{"compound": "V5Pd", "space_group": "Cmmm", "method": "DFT-r2SCAN", "volume [A^3/atom]": 13.4}
{"compound": "Y2GeS", "space_group": "I-42d", "system": "on the lattice of In2GeS", "method": "DFT-PBEsol", "remark": "without LO-TO splitting", "top zone-centre optical mode [cm-1]": 322}
{"compound": "cubic double perovskite strontium aluminum tantalate", "method": "SCAN+rVV10", "E_f [eV per atom]": -3.48}
{"compound": "TiCo5", "space_group": "Cmmm", "system": "on the lattice of TiIr5", "method": "DFT-r2SCAN", "remark": "doubtful", "average DOS within approximately ±0.2 eV of the Fermi level [states/eV per atom]": 0.783, "spin polarization ratio near the Fermi energy [%]": -34.33, "maximum spin magnetic moment on a single atom [Bohr magnetons]": 1.945}
{"compound": "Pd2B", "space_group": "P63/mmc", "method": "DFT-PBEsol", "remark": "doubtful; without LO-TO splitting", "top zone-centre optical mode [cm-1]": 570}
{"compound": "Nb2VMn3", "space_group": "P4/mmm", "system": "(110) in-plane biaxial strain of +3%", "method": "DFT-r2SCAN", "remark": "without LO-TO splitting", "top zone-centre optical mode [cm-1]": 322}
{"compound": "Mn2InGa2", "space_group": "Cmmm", "method": "PET-OMat-S (machine-learned potential)", "remark": "not the ground state; without LO-TO splitting", "top zone-centre optical mode [cm-1]": 242}
{"compound": "PrAlO3", "space_group": "R-3c", "experiment": "a = 5.334, c = 12.97 Å (rhombohedral, hexagonal cell)", "method": "DFT-PBEsol", "a [Å]": 5.314, "cell length c [Å]": 12.85, "volumetric mass density [g/cc]": 6.846, "mean distance to the closest neighbouring atom [Å]": 1.991}